Simulation summary

When WHfVO6 in P312, trigonal is calculated with PET-OMat-S (machine-learned potential) (remark: not the ground state), the modulus of rigidity (Hill average) is 76.54 GPa, the Young's modulus E in the Hill approximation is 204.6 GPa, the C11 is 306.1 GPa, the C12 is 200.9 GPa, the C13 is 155.9 GPa and the C33 is 259.7 GPa.

We ran DFT (PBEsol) on BaSr2Te3 in P-3m1, trigonal and found that its modulus of rigidity (Hill average) is 20.14 GPa, its Young's modulus E in the Hill approximation is 50.54 GPa, its C11 is 59.46 GPa, its C12 is 17.82 GPa and its C13 is 25.50 GPa.

We ran PET-OMAD-S (machine-learned potential) on In5P4Sb in Imm2, orthorhombic and found that its modulus of rigidity (Hill average) is 26.65 GPa, its Young's modulus E in the Hill approximation is 69.40 GPa, its νH is 0.302, its Vickers hardness predicted by an empirical model is 4.023 GPa, its longitudinal wave velocity of the polycrystalline aggregate is 4.317 km/s and its polycrystalline transverse sound velocity is 2.298 km/s.

When GaSc2In2N5 in C2/m, monoclinic is calculated with DFT (r2SCAN), the modulus of rigidity (Hill average) is 121.7 GPa, the Young's modulus E in the Hill approximation is 303.8 GPa, the νH is 0.248, the longitudinal wave velocity of the polycrystalline aggregate is 7.428 km/s and the polycrystalline transverse sound velocity is 4.300 km/s.

We ran PET-OMAD-S+D3(BJ) (machine-learned potential) on CsKS in P4/nmm, tetragonal and found that its modulus of rigidity (Hill average) is 8.70 GPa, its Young's modulus E in the Hill approximation is 22.91 GPa, its C11 is 32.07 GPa, its C12 is 10.57 GPa, its C13 is 17.11 GPa and its C33 is 35.04 GPa.

When Zr4GaO2S in P-6m2, hexagonal is calculated with SevenNet-0 (machine-learned potential), the modulus of rigidity (Hill average) is 28.29 GPa, the Young's modulus E in the Hill approximation is 79.59 GPa, the C11 is 194.3 GPa, the C12 is 150.0 GPa, the C13 is 104.0 GPa and the C33 is 184.4 GPa.

When CrWMo2Pt8 in I4/mmm, tetragonal is calculated with MACE-MPA-0 (machine-learned potential), the modulus of rigidity (Hill average) is 89.36 GPa, the Young's modulus E in the Hill approximation is 239.3 GPa, the ω_max(Γ) of the simulation cell is 229.5 cm^-1, the νH is 0.339, the longitudinal wave velocity of the polycrystalline aggregate is 4.513 km/s and the polycrystalline transverse sound velocity is 2.229 km/s.

When YSc2InN4 in P4/mmm, tetragonal is calculated with DFT (PBEsol), the modulus of rigidity (Hill average) is 130.0 GPa, the Young's modulus E in the Hill approximation is 317.2 GPa, the C11 is 353.1 GPa, the C12 is 106.1 GPa and the C13 is 108.0 GPa.

When WRhCu2 in P4/mmm, tetragonal is calculated with PET-MAD-S 1.6 (machine-learned potential), the modulus of rigidity (Hill average) is 26.28 GPa, the Young's modulus E in the Hill approximation is 75.45 GPa, the C11 is 235.0 GPa, the C12 is 232.4 GPa, the C13 is 168.5 GPa and the C33 is 196.8 GPa.

We ran PET-OMAD-S (machine-learned potential) on AlGaN2 in Cm, monoclinic and found that its modulus of rigidity (Hill average) is 106.2 GPa, its Young's modulus E in the Hill approximation is 268.4 GPa, its ω_max(Γ) of the simulation cell is 694.8 cm^-1, its formation energy referenced to the P63mc phases of AlN and GaN is 2.318 meV atom⁻¹, its νH is 0.264 and its Vickers hardness predicted by an empirical model is 16.03 GPa.

When Hg3Zn4Se7 in R3, rhombohedral is calculated with DFT (PBEsol), the modulus of rigidity (Hill average) is 21.40 GPa, the Young's modulus E in the Hill approximation is 57.22 GPa, the C11 is 92.63 GPa, the C12 is 43.84 GPa and the C13 is 38.46 GPa.

When YInS2 in P6_3/mmc, hexagonal is calculated with MACE-MPA-0 (machine-learned potential), the modulus of rigidity (Hill average) is 22.81 GPa, the Young's modulus E in the Hill approximation is 55.51 GPa, the C11 is 71.42 GPa, the C12 is 18.74 GPa, the C13 is 13.41 GPa and the C33 is 61.63 GPa.

We ran PET-OMAD-S (machine-learned potential) on Mg3Cu2Pb in P4/mmm and found that its modulus of rigidity (Hill average) is 23.07 GPa, its Young's modulus E in the Hill approximation is 60.82 GPa, its C11 is 90.24 GPa, its C12 is 39.12 GPa, its C13 is 41.68 GPa and its C33 is 76.91 GPa.

We ran PET-OMat-S+D3(BJ) (machine-learned potential) on Cu2MgTiS2Se2 in Fmm2, orthorhombic and found that its modulus of rigidity (Hill average) is 15.18 GPa, its Young's modulus E in the Hill approximation is 42.62 GPa, its νH is 0.404, its longitudinal wave velocity of the polycrystalline aggregate is 4.715 km/s, its polycrystalline transverse sound velocity is 1.892 km/s and its ΘD (elastic) is 232.6 K.

When Ca2Zn3 in Immm, orthorhombic is calculated with MACE-MPA-0 (machine-learned potential), the modulus of rigidity (Hill average) is 18.30 GPa, the Young's modulus E in the Hill approximation is 47.41 GPa, the νH is 0.295, the longitudinal wave velocity of the polycrystalline aggregate is 3.981 km/s, the polycrystalline transverse sound velocity is 2.146 km/s and the ΘD (elastic) is 250.5 K.

We ran MACE-MPA-0 (machine-learned potential) on Cs3BS2O in Pm, monoclinic and found that its modulus of rigidity (Hill average) is 1.94 GPa, its Young's modulus E in the Hill approximation is 5.19 GPa, its ω_max(Γ) of the simulation cell is 1278 cm^-1, its νH is 0.339, its longitudinal wave velocity of the polycrystalline aggregate is 1.798 km/s and its polycrystalline transverse sound velocity is 0.887 km/s.